DFT results

LaAg2SnGe (I4mm), (100) surface, 4.4 Å film | r2SCAN meta-GGA | γ_surf: 1.04 J/m2
Na2HOBr (P21/m) | DFT (PBEsol) | computed minimum vertical band gap: 3.422 eV
PuSbTe (P4/nmm, tetragonal), (100)-oriented surface, 8.5 Å thin film | DFT (PBEsol) | net spin moment: 1.68 μ_B/atom
TiRh2Au6 (Immm) | DFT (PBEsol) | DOS within ~0.4 eV of EF: 0.552 states/eV per atom